## an antiparallel bilayer of GaSe-type InS on SnSe2 in AbC BaaB stacking, sites lettered from the bottom, anions in capitals, strained to a common lattice
optB86b-vdW results
remark: not checked against measurements; sensitive to the choice of valence shells
energy relative to AbC AccA stacking: 3.52 meV per unit cell
vertical distance between the nearest atomic planes of adjacent layers: 2.996 Å

## bilayer of GaSe-type Ga2SSe (S-Ga-Ga-Se from the bottom) on PtSe2 midway between AbC AccA and AbC BaaB stacking, sites lettered from the bottom, anions in capitals, strained to a common lattice
HSE06-D3(BJ) on r²SCAN+rVV10 geometries results
remark: not checked against measurements; sensitive to the layer spacing, which this method didn't relax
energy relative to AbC AccA stacking: 26.64 meV per unit cell

## antiparallel (AP) GaSe-type AlSe on SnS₂, stacked AbC BaaB from bottom to top, sites lettered from the bottom, anions in capitals, strained to a common lattice
rev-vdW-DF2 results
remark: not checked against measurements; sensitive to the choice of valence shells
energy relative to AbC AccA stacking: 7.20 meV per unit cell
vertical distance between the nearest atomic planes of adjacent layers: 3.117 Å

## bilayer of GaSe-type GaInSe2 (Se-In-Ga-Se from the bottom) on ZrSe2 with its upper layer shifted 5/12 of the cell's long diagonal from AbC CbbC stacking, sites lettered from the bottom, anions in capitals, strained to a common lattice, AbC AccA is at 1/3
r²SCAN+rVV10 results
remark: not checked against measurements
energy relative to AbC AccA stacking: 9.98 meV per unit cell
vertical distance between the nearest atomic planes of adjacent layers: 3.203 Å
electrostatic potential of the top vacuum region relative to the bottom one: 327.0 mV